Computed values

formula	symmetry	system	theory	volume [Å³/atom]
RuIr2Co	C2/m	-1.6% biaxial strain in the (001) plane	PBE	13.2
hexagonal Ga3AlB2N6	P-6m2	-	PBE+D3(BJ)	13.6
orthorhombic HoMo2Ni10	Immm	-	PBE	12.7
tetragonal YScInN3	I4mm	-1% biaxial strain in the (100) plane	PBE	13.0
hexagonal ReMoTe4	P-6m2	-	rev-vdW-DF2	25.5
trigonal SnGe2Si5	P3m1	+0.8% biaxial strain in the (0001) plane	r²SCAN	22.6
tetragonal BaCaZr2O6	P4/mmm	-	SevenNet-l3i5 (machine-learned potential)	14.9
TaO2Cl	P4/mmm	-	PBEsol	18.2